Crystal & Symmetry & Case & Functional & Remark & log10 of the vacancy concentration per host atom required to trap 50% of the O at 100 °C & log10 of the vacancy concentration per host atom required to trap 50% of the O at 400 °C & log10 of the vacancy concentration per host atom required to trap 50% of the O at 800 °C \\
\hline
RuTi & Pm-3m & O trapped at a vacancy of Ti & r2SCAN+rVV10 on rescaled r2SCAN geometries & not checked against measurements & -19.0 & -10.9 & -7.2 \\
Ti3SiC2 & P63/mmc & O trapped at a vacancy of Ti, the lowest of the inequivalent Ti sites & RPBE on rescaled r2SCAN geometries & not checked against measurements; the lowest interstitial has a host atom off its site, which may take a high barrier to reach; the lone vacancy reconstructs, with one Si atom moved from its own site to a site of Ti & -18.0 & -9.9 & -6.2 \\